Calculated properties

Crystal & Symmetry & System & Method & Remark & CBM effective mass [m0] \\
\hline
Cs$_{2}$CoSe$_{2}$F & #164 & - & PBEsol & doubtful: a label or description may not fit the structure that was computed & 0.65 \\
InAl$_{4}$P$_{3}$Sb$_{2}$ & #160 & - & PBEsol & doubtful & 0.37 \\
Pb$_{8}$S$_{4}$Te$_{3}$Se & - & 2D slab & r2SCAN & - & 0.26 \\
Zn$_{2}$Si$_{2}$PSb$_{2}$As & #5 & - & PBEsol+D3(BJ) & - & 0.11 \\
SnSi$_{3}$O$_{8}$ & #156 & - & PBEsol & - & 0.77 \\
InGa$_{2}$Al$_{3}$Sb$_{4}$P$_{2}$ & #1 & - & mBJ & - & 0.13 \\
In2SiS2Se & P-1 & sheet, 1 layer & HISS & - & 0.64 \\
Sr$_{6}$S$_{5}$Se & #12 & - & PBEsol & doubtful & 0.40 \\